Compound & System & Method & Remark & Ionic polarisation using formal charges [μC/cm2] \\
\hline
BaTiO3 (perovskite, 8 f.u.) with Ba-for-Ti substitution (×1) and O vacancy (×1) & lowest arrangement found, stress-free, space group Cm, pseudocubic axes a ≤ b ≤ c & PBEsol & not checked against measurements; an anion lies between two sites, so this means little; the cell is polar, so this may be a frozen ferroelectric's response; includes local shifts around the defects & 34.6 \\
perovskite PbHfO3 & stress-free, space group R3c, pseudocubic axes a ≤ b ≤ c & r2SCAN+rVV10 & not checked against measurements; the cell is polar, so this may be a frozen ferroelectric's response & 36.0 \\
Te-doped rutile TiO2 (1 Te replacing Ti in 8 formula units) & stress-free, space group Cm, the ideal rutile cell's axes a ≤ b & PBEsol & not checked against measurements; functionals disagree on whether it's polar; the cell is polar, so this may be a frozen ferroelectric's response; undoped rutile TiO2 comes out much too soft; includes local shifts around the defects & 1.6 \\
periodic anatase TiO2/HfO2 (001) heterostructure & 3 and 1 cation planes in turn, stress-free, space group C2, the ideal anatase cell's axes a ≤ b & r2SCAN+rVV10 & not checked against measurements; functionals disagree on whether it's polar; the cell is polar, so this may be a frozen ferroelectric's response; its symmetry isn't settled & 3.1 \\